First-principles data

[r²SCAN+rVV10//rev-vdW-DF2] CH3OH(ads) → CH3O(ads) + H(ads) on the Rh(111) surface (remark: not checked against measurements; the slab's lower magnetic state isn't used): reaction energy (each species adsorbed separately) = -0.30 eV